Calculated properties

| Compound | Symmetry | Theory | Result |
|---|---|---|---|
| Ca2MgO3 | P-3m1 | MACE-MPA-0 (machine-learned potential) | elastic constant C44 78.55 GPa; Hill-averaged Poisson ratio 0.231; longitudinal sound speed in the polycrystalline material 8.008 km/s; speed of sound (shear waves, polycrystal) 4.737 km/s; Debye temperature from elastic wave velocities 671.8 K |
| Pd9AuSn2 | P-3m1 | MACE-MPA-0 (machine-learned potential) | volume per atom 16.4 Å³/atom |